Computed values

Q: What does DFT-PBE give for AlInYN3 [Cm, monoclinic]?
A: The incompressibility is 137 GPa.

Task: estimate the DFT-PBEsol result for Ta2BP [R-3m, rhombohedral].
Answer: incompressibility 222 GPa

Q: What does MACE-MPA-0 (machine-learned potential) give for Zr2Hf2CN3 [P-3m1, trigonal]?
A: The incompressibility is 248 GPa.

Task: estimate the DFT (r2SCAN) result for ordered LuSe0.75S0.25 [Pm-3m, cubic].
Answer: incompressibility 97 GPa

Task: estimate the PET-OMat-S (machine-learned potential) result for MnCoAlIn [Imma].
Answer: incompressibility 109 GPa

Task: estimate the SevenNet-l3i5 (machine-learned potential) result for Ga4In2PSb4As [Pm, monoclinic].
Answer: incompressibility 41 GPa

Task: estimate the DFT (LDA) result for Sc2Ge2Se2S3 [P3m1, trigonal].
Answer: incompressibility 50 GPa

Q: What does PET-OMAD-S (machine-learned potential) give for SnWTe2Se2 [P-1, triclinic]?
A: The incompressibility is 27 GPa.

Q: What does SevenNet-l3i5 (machine-learned potential) give for chalcopyrite GaP0.5As0.5 [I-42d, tetragonal]?
A: The incompressibility is 67 GPa.

Task: estimate the PET-OMat-S (machine-learned potential) result for VScSi4 [F222, orthorhombic].
Answer: incompressibility 121 GPa

Q: What does DFT-PBEsol give for Ag3Ca3P2As [P-62m, hexagonal]?
A: The incompressibility is 75 GPa.

Q: What does PET-OMat-S (machine-learned potential) give for HfTi2N3 [P-3m1]?
A: The incompressibility is 252 GPa.

Task: estimate the MACE-MPA-0 (machine-learned potential) result for Al3Ni4CoSi2 [Amm2, orthorhombic].
Answer: incompressibility 182 GPa

Q: What does Stillinger-Weber (force field) give for ordered Cd0.6Hg0.2Zn0.2Te [Cm, monoclinic]?
A: The incompressibility is 45 GPa.

Task: estimate the DFT-PBE result for GaAl4P3As2 [Imm2].
Answer: incompressibility 75 GPa

Task: estimate the PET-MAD-S 1.6 (machine-learned potential) result for MoO3 [P6/mmm].
Answer: incompressibility 163 GPa

Q: What does DFT (LDA) give for CsSc3Au2Te6 [C2/m]?
A: The incompressibility is 40 GPa.

Task: estimate the DFT-PBEsol result for ordered Al0.5Ga0.5As [P4/mmm, tetragonal].
Answer: incompressibility 86 GPa

Task: estimate the DFT-PBE result for InScSi2O7 [C2, monoclinic].
Answer: incompressibility 153 GPa

Task: estimate the PET-MAD-S 1.6 (machine-learned potential) result for L12 AuPd3.
Answer: incompressibility 157 GPa

Q: What does MACE-MPA-0 (machine-learned potential) give for Pb3Zn [Pm-3m, cubic]?
A: The incompressibility is 41 GPa.

Q: What does WC give for rock salt yttrium nitride [Fm-3m, cubic]?
A: The incompressibility is 171 GPa.

Q: What does MACE-MPA-0 (machine-learned potential) give for Al4GeO8 [C2/m]?
A: The incompressibility is 169 GPa.

Task: estimate the PBE+D3(BJ) result for Al4Sb3Bi [Pmm2, orthorhombic].
Answer: incompressibility 52 GPa